{"compound": "Al5As3S3", "space_group": "Pmm2", "system": "T = 300 K", "method": "r²SCAN", "median group velocity v_g of the heat carriers in the most thermally resistive direction [km s⁻¹]": 1.7, "median τ of heat-carrying phonons along the direction of lowest κ [ps]": 89}